According to a mean-field microkinetic model on optB88-vdW//rev-vdW-DF2 (worse than guessing on published processes), thermal ALD of Mo on Mo(110) from Mo(PhEt)2, then N2O (doses: 10 Pa for 2 s then 100 Pa for 10 s, with 5 s purges, PhEt: ethylbenzene) (remark: this model missed its lab check; the model has no sink for the precursor's carbon, so any that stays limits growth; saturation is unsure, as dense layers rebuild the surface; no growth of Mo, with solid MoO2 favoured; that may be false, as this functional puts deposition too far uphill; the lack of growth may be false, as a ligand can't leave in the model) has a net growth per cycle of molybdenum at a deposition temperature of 200 °C of 0.00 atoms/nm² and a net growth per cycle of molybdenum at a deposition temperature of 300 °C of 0.00 atoms/nm².